monoclinic HfO₂, substitutional Zr impurity at the Hf site next to a substitutional La impurity at the Hf site, charge 0, spin 1/2, about C1 symmetry, nucleus: Hf with 7 O at 2.03 to 2.22 Å, 3.12 Å from the atom with the most spin by DD-PBE0 on HSE06 geometries (remark: the isotropic part lacks core polarization) -> isotropic hyperfine coupling constant of ¹⁷⁷Hf -7.11 MHz, axial part (A∥ − A_iso)/2 of the ¹⁷⁷Hf hyperfine tensor -0.30 MHz